Simulation summary

Compound, System, Method, Remark, "log10 of the equilibrium fractional coverage by the intact molecule at 250 °C, ignoring reactions"
a-SiO2 slab with 4.1 surface OH per nm², "butyl(dimethylamino)dimethylsilane adsorbed, 1.45 nm² cell, gas at 10 Pa", transition-state theory on optB88-vdW//r²SCAN+rVV10, not checked against measurements; one patch of a glass that a learned potential made; the slab has a lower form, -1.8